Computed values

CdI₆Sn₂ in C2/m, #12
functional: HSE06 hybrid DFT
p-type Fermi surface complexity factor calculated with the HSE06 hybrid functional: 1.3
HSE06 hole effective mass along the lightest direction: 1.38 m₀
HSE06 hole effective mass along the heaviest direction: 2.56 m₀
minimum vertical separation between the two highest valence bands near the VBM (HSE06): 0.11 eV
assured hole complexity factor calculated with the HSE06 hybrid functional: 0.9
assured DOS mass m_d* for holes from HSE06: 1.65 m₀

NaLiCa4Sb2O2 in Pmm2
functional: HSE06 hybrid DFT
p-type Fermi surface complexity factor calculated with the HSE06 hybrid functional: 4.6
HSE06 hole effective mass along the lightest direction: 0.12 m₀
minimum vertical separation between the two highest valence bands near the VBM (HSE06): 0.47 eV
assured hole complexity factor calculated with the HSE06 hybrid functional: 4.6
assured DOS mass m_d* for holes from HSE06: 0.80 m₀
HSE06 Fermi surface complexity factor for electrons: 2.1

defect chalcopyrite In₂Te₄Zn, carriers: both
functional: HSE06 hybrid DFT
p-type Fermi surface complexity factor calculated with the HSE06 hybrid functional: 0.9
assured hole complexity factor calculated with the HSE06 hybrid functional: 0.9
minimum vertical separation between the two highest valence bands near the VBM (HSE06): 0.05 eV
heavier-carrier mean m* from HSE06: 0.49 m₀

β-Mg3As2 in P-3m1
functional: HSE06 hybrid DFT
p-type Fermi surface complexity factor calculated with the HSE06 hybrid functional: 2.3
HSE06 hole effective mass along the lightest direction: 0.12 m₀
HSE06 hole effective mass along the heaviest direction: 1.24 m₀
minimum vertical separation between the two highest valence bands near the VBM (HSE06): 0.38 eV
assured hole complexity factor calculated with the HSE06 hybrid functional: 2.3
assured DOS mass m_d* for holes from HSE06: 0.52 m₀